First-principles data

gaseous AlH2(NCO) by PBE0-D3(BJ) -> interatomic distance between the central aluminum atom and the hydrogen atom of the ligand 1.574 Å, interatomic distance between the central aluminum atom and the nitrogen atom of the ligand 1.769 Å, q(Al) of the central atom, IAO 0.96 e, net Bader charge on the Al center 2.31 e
SiH2Cl2 + Al(CH3)3 → SiHCl2CH3 + AlH(CH3)2 ligand-exchange transition state in the gas phase, singlet pathway by ωB97X-D3(BJ) -> r(Al–H) for the bond being formed 1.71 Å, Mayer bond order of the forming Al-H bond 0.37
gaseous AlH(NH2)2⁺, doublet, cation of: diamidohydridoaluminium by ωB97X-D3(BJ) -> Al–H interatomic distance (central atom to ligand) 1.548 Å, shortest central atom–ligand distance d(Al–N) 1.744 Å, longest centre–ligand distance r_max(Al–N) 1.942 Å, smallest H–Al–N valence angle 116 degrees, largest ∠H–Al–N 140 degrees, θ_N-Al-N 104 degrees
gaseous AlH(NHMe)⁻, singlet, anion of: hydrido(methylamido)aluminium by ωB97X-D3(BJ) -> Al–H interatomic distance (central atom to ligand) 1.706 Å, Al–N separation 1.853 Å, angle H-Al-N 94 degrees
gaseous AlH(NH2), name: amidohydridoaluminium by ωB97X-D3(BJ) -> Al–H interatomic distance (central atom to ligand) 1.601 Å, Al–N separation 1.776 Å, angle H-Al-N 116 degrees
gaseous AlH2Br⁻, doublet, anion of: bromodihydridoaluminium by ωB97X-D3(BJ) -> Al–H interatomic distance (central atom to ligand) 1.625 Å, Al–Br separation 2.415 Å, smallest Br–Al–H valence angle 106 degrees, largest ∠Br–Al–H 107 degrees, θ_H-Al-H 113 degrees
gaseous AlH(nPr), name: hydrido(propyl)aluminium by ωB97X-D3(BJ) -> Al–H interatomic distance (central atom to ligand) 1.609 Å, Al–C interatomic distance (central atom to ligand) 1.977 Å, angle C-Al-H 116 degrees
the reactant complex of the gas-phase ligand exchange SiH2I2 + AlCl3 → SiHClI2 + AlHCl2, singlet by ωB97X-D3(BJ) -> d(Al–H) for the bond formed by the reaction 3.37 Å, Mayer bond order of the Al–H bond formed in the reaction 0.00
gas-phase ligand exchange Al(CH3CH(CH3)O)(CH3)2 + AlH3 → AlH(CH3CH(CH3)O)(CH3) + AlH2(CH3) by ωB97X-D3(BJ) -> Al–H internuclear separation for the new bond in the first-listed product 1.59 Å, Mayer bond order of the new Al-H bond in the first product 0.96, Hirshfeld charge q(Al) in the first product 0.58 e, length of the new aluminum–carbon bond in the second reaction product 1.95 Å, BO_Mayer(Al–C) of the new bond in product 2 1.07, charge on the aluminum centre in the second product by Hirshfeld partitioning 0.52 e
gaseous AlH2(NEtMe)⁺, doublet, cation of: (ethylmethylamido)dihydridoaluminium by ωB97X-D3(BJ) -> Al–H interatomic distance (central atom to ligand) 1.562 Å, Al–N separation 1.934 Å, θ_H-Al-H 137 degrees, angle H-Al-N 111 degrees
reactant complex (RC) for the abstraction AlH(CH3)2(g) + OH(g) → Al(CH3)2(g) + H2O(g), spin multiplicity 2 by ωB97X-D3(BJ) -> interatomic distance R(Al-H) for the bond cleaved during the reaction 1.60 Å, MBO(Al–H) for the bond broken during the reaction 0.94, d(O–H) for the bond formed by the reaction 2.84 Å, Mayer bond order of the O–H bond formed in the reaction 0.00
reactant-side complex (gas-phase protolysis, AlH(CH3)2 + H2O2 → Al(CH3)2(OOH) + H2), singlet spin state by ωB97X-D3(BJ) -> interatomic distance R(Al-H) for the bond cleaved during the reaction 1.63 Å, MBO(Al–H) for the bond broken during the reaction 0.84, interatomic distance R(H-O) for the bond cleaved during the reaction 0.99 Å, MBO(H–O) for the bond broken during the reaction 0.89, d(Al–O) for the bond formed by the reaction 2.05 Å, Mayer bond order of the Al–O bond formed in the reaction 0.45
gaseous AlH2(NMe3), name: dihydrido(trimethylamine)aluminium by ωB97X-D3(BJ) -> Al–H interatomic distance (central atom to ligand) 1.613 Å, Al–N separation 2.070 Å, θ_H-Al-H 117 degrees, angle H-Al-N 98 degrees
gaseous AlH2Et by PBE0-D3(BJ) -> interatomic distance between the central aluminum atom and the hydrogen atom of the ligand 1.591 Å, interatomic distance between the central aluminum atom and the carbon atom of the ligand 1.957 Å, q(Al) of the central atom, IAO 0.84 e, net Bader charge on the Al center 2.24 e
Ru (space group P63/mmc), Al-H pair (Al on Ru's site and interstitial H), 96-site supercell by r2SCAN -> distance between the aluminum and hydrogen atoms in the most energetically favorable arrangement found 3.28 Å
gaseous AlH2(OtBu), name: (tert-butoxo)dihydridoaluminium by ωB97X-D3(BJ) -> Al–H interatomic distance (central atom to ligand) 1.578 Å, Al–O separation 1.689 Å, θ_H-Al-H 123 degrees, smallest H–Al–O valence angle 116 degrees, largest ∠H–Al–O 121 degrees
gaseous AlH3(NHMe2), name: (dimethylamine)trihydridoaluminium by ωB97X-D3(BJ) -> Al–H interatomic distance (central atom to ligand) 1.606 Å, Al–N separation 2.041 Å, θ_H-Al-H 117 degrees, smallest H–Al–N valence angle 99 degrees, largest ∠H–Al–N 100 degrees
gaseous AlHF⁺, singlet, cation of: fluorohydridoaluminium by ωB97X-D3(BJ) -> Al–H separation 1.541 Å, Al–F separation 1.598 Å, angle F-Al-H 180 degrees
gaseous AlHMe⁺, singlet, cation of: hydrido(methyl)aluminium by ωB97X-D3(BJ) -> Al–H interatomic distance (central atom to ligand) 1.551 Å, Al–C separation 1.898 Å, angle C-Al-H 180 degrees
gaseous AlH(tBu)⁺, singlet, cation of: (tert-butyl)hydridoaluminium by ωB97X-D3(BJ) -> Al–H interatomic distance (central atom to ligand) 1.564 Å, Al–C interatomic distance (central atom to ligand) 1.943 Å, angle C-Al-H 180 degrees
gaseous AlH2(NEtMe2)⁺, singlet, cation of: (ethyldimethylamine)dihydridoaluminium by ωB97X-D3(BJ) -> Al–H interatomic distance (central atom to ligand) 1.561 Å, Al–N separation 1.950 Å, θ_H-Al-H 137 degrees, smallest H–Al–N valence angle 110 degrees, largest ∠H–Al–N 113 degrees
gaseous AlH2(NMe2)⁺, doublet, cation of: (dimethylamido)dihydridoaluminium by ωB97X-D3(BJ) -> Al–H interatomic distance (central atom to ligand) 1.556 Å, Al–N separation 1.943 Å, θ_H-Al-H 140 degrees, angle H-Al-N 110 degrees
gaseous AlH2(PH3)⁺, singlet, cation of: dihydrido(phosphine)aluminium by ωB97X-D3(BJ) -> Al–H interatomic distance (central atom to ligand) 1.555 Å, Al–P separation 2.462 Å, θ_H-Al-H 142 degrees, angle H-Al-P 109 degrees
gaseous AlH2(vinyl)⁻, doublet, anion of: dihydrido(vinyl)aluminium by ωB97X-D3(BJ) -> Al–H interatomic distance (central atom to ligand) 1.633 Å, Al–C interatomic distance (central atom to ligand) 1.998 Å, smallest C–Al–H valence angle 111 degrees, largest ∠C–Al–H 112 degrees, θ_H-Al-H 113 degrees